Computed values

gaseous SbCl2(OSiMe3), name: dichloro(trimethylsiloxo)antimony | ωB97X-D3(BJ) | centre-to-ligand Sb–Cl distance 2.342 angstrom | d(Sb–O) 1.900 angstrom | θ_Cl-Sb-Cl 96 deg | Cl-Sb-O bond angle 98 deg